- MgSnSb2 [I-42d]: vdW-DF3-opt1 (remark: doubtful: the gap is so narrow that the bands may be inverted) hole mass (harmonic mean over directions) 0.076 m_e
- CsHSe [P2$_1$/m]: mBEEF (remark: doubtful: it includes the strain energy of another functional's geometry) formation energy -0.85 eV/atom; vs experiment: CsHSe (Pm-3m): formation enthalpy = -36.7 kcal/mol (298 K)
- intermetallic LiScPdSn [F$\bar{4}$3m], (110) surface plane, 4.6-Å-thick slab: MGGAC computed smallest direct gap 0.289 eV
- intermetallic MgPdAu$_6$ [Fmmm]: GGA-PBEsol volume 16.6 Å³/atom
- scandium nickel gallium germanide Sc$_3$NiGa$_3$Ge$_2$ [P31m], Pb at the Ge position, 1 out of 6: r²SCAN substitution energy 1.50 eV
- intermetallic LiPd$_2$ [Fd$\bar{3}$m], neutral Pd vacancy, supercell of 24 atoms: r²SCAN mean outward shift of the defect site's first shell of neighbours -0.272 Å, largest shift of a host atom 1.332 Å
- SrWO3 [Imma]: PET-OMat-S (machine-learned potential) volume 13.7 Å³/atom
- sodium lithium rhenium iodide NaLiReI$_6$ [P312]: PBEsol+SOC (remark: not the ground state) net magnetic moment 0.32 μB/atom
- intermetallic CoAgCu [C2/m], (100) surface plane, 11.9-Å-thick slab: HSEsol (remark: doubtful: the cells may be in different spin or electronic states, so their differences needn't come from the stated change) net magnetic moment 0.66 μB/atom
- intermetallic Ta$_2$MoCo$_9$ [P$\bar{3}$m1]: r2SCAN+rVV10 density of states within about 0.4 eV of the Fermi level 0.780 states/eV per atom
- TiNi3Zn2 [P4/mmm]: LDA density of states within about 0.2 eV of the Fermi level 0.686 states/eV per atom
- intermetallic Ta$_3$Mo$_5$ [Im$\bar{3}$m]: r²SCAN density of states within about 0.4 eV of the Fermi level 0.563 states/eV per atom